Simulation summary

1. Ag₄Bi₃InS₈ (space group R3̄m, no. 166): HSE06 + SOC undoped Seebeck coefficient with scattering by density of states (300 K) -163 μV/K, undoped Seebeck coefficient with scattering by density of states (600 K) -128 μV/K, undoped Seebeck coefficient with scattering by density of states (900 K) -113 μV/K
2. ordered Mg₀.₅Cd₀.₅SiAs₂ (space group I4̄, no. 82): r2SCAN + SOC undoped Seebeck coefficient with scattering by density of states (900 K) -642 μV/K
3. Cu2HgSnTe3Se (space group Cm): HSE06 + SOC undoped Seebeck coefficient with scattering by density of states (300 K) -273 μV/K, undoped Seebeck coefficient with scattering by density of states (600 K) -193 μV/K, undoped Seebeck coefficient with scattering by density of states (900 K) -153 μV/K
4. Cu2ZnSnTe2Se2 (space group C2): r2SCAN + SOC (remark: The undoped crystal's own electrons and holes change the coefficient by 10 μV/K or more up to 10¹⁹ per cm³ at 300 K, up to 10²⁰ at 600 K and up to 10²⁰ at 900 K, and the second set's often at heavier doping and lower temperature too. Those values, of which some even have their sign reversed, hang on the gap, and on giving electrons and holes the same relaxation time. r2SCAN usually makes a gap too narrow. HSE06 gives these bands a gap of 0.50 eV) undoped Seebeck coefficient with scattering by density of states (300 K) -131 μV/K, undoped Seebeck coefficient with scattering by density of states (600 K) -110 μV/K, undoped Seebeck coefficient with scattering by density of states (900 K) -91 μV/K